{"compound": "LaNiSr2", "space_group": "P4mm", "system": "on the lattice of Ca2LaNi", "method": "r2SCAN", "⟨dNN⟩ [Å]": 3.128, "avg. 1NN shell distance (Sr site) [Å]": 3.752}
{"compound": "Al2RhTi", "space_group": "P-6m2", "system": "on the lattice of TiAgAl2", "method": "r2SCAN", "⟨dNN⟩ [Å]": 2.679, "Rh-site bond length averaged over the 12 nearest neighbours [Å]": 2.752}
{"compound": "Bi3GaIn2", "space_group": "I-4m2", "system": "on the lattice of In2GaSb3", "method": "r2SCAN", "⟨dNN⟩ [Å]": 2.759, "Bi-site bond length averaged over the 4 nearest neighbours [Å]": 2.781}
{"compound": "CrRuTa2", "space_group": "Fm-3m", "system": "on the lattice of Ta2WRu", "method": "r2SCAN", "⟨dNN⟩ [Å]": 2.765, "Cr-site bond length averaged over the 8 nearest neighbours [Å]": 2.765}
{"compound": "VSn2S3Se3", "space_group": "R3", "system": "+2.4% biaxial strain in the (0001) plane, other dimensions held", "method": "r2SCAN+D3(BJ)", "⟨dNN⟩ [Å]": 2.490, "minimum distance from Se to its nearest neighbors [Å]": 2.664, "distance from selenium to the furthest atom in its first coordination sphere [Å]": 2.675}
{"compound": "CaGe2Se4Sr", "space_group": "P2/m", "system": "+2.4% biaxial strain in the (001) plane, other dimensions held", "method": "r2SCAN", "⟨dNN⟩ [Å]": 2.950, "minimum distance from Ca to its nearest neighbors [Å]": 3.025, "distance from calcium to the furthest atom in its first coordination sphere [Å]": 3.036}
{"compound": "FeNb2", "space_group": "P-3m1", "system": "on the lattice of Nb2Ru", "method": "r2SCAN", "⟨dNN⟩ [Å]": 2.728, "Fe-site bond length averaged over the 8 nearest neighbours [Å]": 2.765}
{"compound": "Au2CuGeSr", "space_group": "Imm2", "system": "on the lattice of SrAu2AgGe", "method": "r2SCAN", "⟨dNN⟩ [Å]": 2.720, "Cu-site bond length averaged over the 4 nearest neighbours [Å]": 2.669}
{"compound": "MgSr5", "space_group": "P-62m", "system": "on the lattice of Ca5Mg", "method": "PBEsol", "⟨dNN⟩ [Å]": 3.651, "Sr-site bond length averaged over the 12 nearest neighbours [Å]": 3.744}
{"compound": "Al4As3Bi2Ga", "space_group": "R3m", "system": "on the lattice of GaAl4As3Sb2", "method": "r2SCAN", "⟨dNN⟩ [Å]": 2.487, "Bi-site bond length averaged over the 4 nearest neighbours [Å]": 2.640}
{"compound": "MgO", "space_group": "Fm-3m", "system": "+4.5% shear strain between [001] and [110]", "method": "r2SCAN", "⟨dNN⟩ [Å]": 2.102, "minimum distance from Mg to its nearest neighbors [Å]": 2.102, "distance from magnesium to the furthest atom in its first coordination sphere [Å]": 2.103}
{"compound": "vacancy-ordered double perovskite Br6Rb2Te", "system": "on the lattice of Cs2TeBr6", "method": "r2SCAN", "⟨dNN⟩ [Å]": 2.986, "Rb-site bond length averaged over the 12 nearest neighbours [Å]": 3.911}
{"compound": "CdHgSe4Zn2", "space_group": "P-42m", "system": "+3% shear strain between [110] and [001]", "method": "HSE06", "⟨dNN⟩ [Å]": 2.522, "minimum distance from Cd to its nearest neighbors [Å]": 2.637, "distance from cadmium to the furthest atom in its first coordination sphere [Å]": 2.651}
{"compound": "AgLaSn", "space_group": "P63/mmc", "system": "on the lattice of MgLaSn", "method": "r2SCAN", "⟨dNN⟩ [Å]": 3.074, "Ag-site bond length averaged over the 3 nearest neighbours [Å]": 2.875}
{"compound": "AlV5", "space_group": "Cmmm", "system": "on the lattice of Nb5Al", "method": "r2SCAN", "⟨dNN⟩ [Å]": 2.742, "avg. 1NN shell distance (V site) [Å]": 2.993}
{"compound": "zincblende CoN", "system": "-4.5% uniaxial strain along [110], other dimensions held", "method": "r2SCAN", "⟨dNN⟩ [Å]": 1.788, "minimum distance from N to its nearest neighbors [Å]": 1.788, "distance from nitrogen to the furthest atom in its first coordination sphere [Å]": 1.809}
{"compound": "In2N", "space_group": "I41/amd", "system": "on the lattice of Sc2N", "method": "r2SCAN", "⟨dNN⟩ [Å]": 2.230, "In-site bond length averaged over the 3 nearest neighbours [Å]": 2.324}
{"compound": "ordered Ge0.25Si0.75", "space_group": "R3m", "system": "+1.6% biaxial strain in the (0001) plane, other dimensions held", "method": "r2SCAN", "⟨dNN⟩ [Å]": 2.385, "minimum distance from Si to its nearest neighbors [Å]": 2.362, "distance from silicon to the furthest atom in its first coordination sphere [Å]": 2.417}
{"compound": "AsGa2In3N4", "space_group": "R3m", "system": "+2.25% uniaxial strain along [0001], other dimensions held", "method": "r2SCAN", "⟨dNN⟩ [Å]": 2.102, "minimum distance from N to its nearest neighbors [Å]": 1.934, "distance from nitrogen to the furthest atom in its first coordination sphere [Å]": 2.210}
{"compound": "Cu4RhSc", "space_group": "F-43m", "system": "on the lattice of TiRhCu4", "method": "r2SCAN", "⟨dNN⟩ [Å]": 2.497, "Sc-site bond length averaged over the 16 nearest neighbours [Å]": 2.806}
{"compound": "Al2N3Y", "space_group": "Cmc21", "system": "on the lattice of InAl2N3", "method": "r2SCAN", "⟨dNN⟩ [Å]": 1.916, "Y-site bond length averaged over the 4 nearest neighbours [Å]": 2.282}
{"compound": "Pd3PtW2", "space_group": "Pmm2", "system": "on the lattice of Nb2PtPd3", "method": "PBEsol", "⟨dNN⟩ [Å]": 2.747, "W-site bond length averaged over the 12 nearest neighbours [Å]": 2.784}
{"compound": "Cu2MgSeSiTe3", "space_group": "Cm", "system": "+2.25% biaxial strain in the (001) plane, other dimensions held", "method": "HSE06", "⟨dNN⟩ [Å]": 2.502, "minimum distance from Se to its nearest neighbors [Å]": 2.338, "distance from selenium to the furthest atom in its first coordination sphere [Å]": 2.674}
{"compound": "InAl3P4", "space_group": "Pmm2", "system": "on the lattice of InAl3As4", "method": "r2SCAN", "⟨dNN⟩ [Å]": 2.473, "P-site bond length averaged over the 4 nearest neighbours [Å]": 2.505}
{"compound": "BrNZr", "space_group": "P4/nmm", "system": "on the lattice of ThNBr", "method": "PBEsol", "⟨dNN⟩ [Å]": 2.539, "Zr-site bond length averaged over the 4 nearest neighbours [Å]": 2.180}
{"compound": "O5Pr2S2Sn2", "space_group": "I4/mmm", "system": "on the lattice of Pr2Ti2O5S2", "method": "PBEsol", "⟨dNN⟩ [Å]": 2.174, "Sn-site bond length averaged over the 5 nearest neighbours [Å]": 1.972}
{"compound": "CCa2Ge2Os2", "space_group": "C2/m", "system": "+1.2% shear strain between [010] and [001]", "method": "r2SCAN", "⟨dNN⟩ [Å]": 2.271, "minimum distance from Os to its nearest neighbors [Å]": 1.867, "distance from osmium to the furthest atom in its first coordination sphere [Å]": 1.867}
{"compound": "MoRuZr", "space_group": "I4mm", "system": "on the lattice of ZrTaRu", "method": "r2SCAN", "⟨dNN⟩ [Å]": 2.777, "Mo-site bond length averaged over the 13 nearest neighbours [Å]": 2.980}
{"compound": "HInS", "space_group": "P-6m2", "system": "on the lattice of ScSH", "method": "r2SCAN", "⟨dNN⟩ [Å]": 2.240, "In-site bond length averaged over the 3 nearest neighbours [Å]": 2.020}
{"compound": "InMg2NbO6", "space_group": "R3", "system": "on the lattice of Mg2LaNbO6", "method": "PBEsol", "⟨dNN⟩ [Å]": 2.030, "In-site bond length averaged over the 3 nearest neighbours [Å]": 2.121}
{"compound": "Ba2Br2CaClSb", "space_group": "P4/mmm", "system": "on the lattice of Sr2CaSbBr2Cl", "method": "r2SCAN", "⟨dNN⟩ [Å]": 3.121, "Ba-site bond length averaged over the 6 nearest neighbours [Å]": 3.141}
{"compound": "AgCdGaSe3", "space_group": "Cm", "system": "on the lattice of AgCdInSe3", "method": "r2SCAN", "⟨dNN⟩ [Å]": 2.534, "Ga-site bond length averaged over the 4 nearest neighbours [Å]": 2.502}